Simulation summary

Within PBEsol ΔSCF on r2SCAN geometries, the carbon–antimony complex (C_Si–Sb_Si) in diamond cubic elemental silicon (space group No. 227) (charge -1, atom: Sb with 3 Si at 2.56 to 2.57 Å and 1 C at 2.94 Å, part of the defect) (remark: such values missed their lab check, which had only other elements; one k-point can split like atoms by about 0.3 eV) is found to have a Sb 3d core-level binding energy shift relative to substitutional Sb on the Si site in charge state +1 of -1.30 eV.